Computed values

(1-ethyl-1,4-cyclohexadiene)(ethylbenzene)ruthenium adsorbed on SiO2(101) (α-cristobalite, 4.9 Si-H/nm²) (surface cell area 1.63 nm², p = 10 Pa) was studied in transition-state theory on r²SCAN+rVV10 (remark: not checked against measurements), where its log10 of the equilibrium fractional coverage by the intact molecule, ignoring reactions (250 °C) equals -8.6.
TaCl5 adsorbed on a full inhibitor layer of butanethiol (bound by BuSH → C4H9S* + ½ H2; 6.1 per nm²), less one molecule per cell, on bare W(110) (1.48 nm² cell, gas at 10 Pa) was studied in transition-state theory on optB88-vdW//r²SCAN+rVV10 (remark: not checked against measurements; it binds more strongly between the inhibitors; rates may be too high at low temperature; the adsorbed precursor is ionized, so this holds only at about one per cell; the reference layer relaxed to a lower form; with estimated vibrations), where its log10 of the equilibrium fractional coverage by the intact molecule, ignoring reactions (400 °C) equals -5.3.
Within transition-state theory on rev-vdW-DF2//r²SCAN+rVV10, tricarbonyl(trimethylenemethane)ruthenium adsorbed on hydroxylated monoclinic HfO2(-111) surface with 2.3 terminal and 2.3 bridging OH groups per nm² (surface cell area 1.31 nm², p = 10 Pa) (remark: not checked against measurements) is found to have a log10 of the equilibrium fractional coverage by the intact molecule, ignoring reactions (250 °C) of -8.3.
H2 adsorbed on a full inhibitor layer of 1,2,4-triazole (bound by triazole → C2H2N3* + ½ H2; 5.6 per nm²) on TiN (100), bare (surface cell area 1.78 nm², p = 10 Pa) was studied in transition-state theory on rev-vdW-DF2//r²SCAN+rVV10 (remark: r2SCAN+rVV10 missed its lab check on layers' densities and losses), where its log10 of the equilibrium fractional coverage by the intact molecule, ignoring reactions (250 °C) equals -7.8.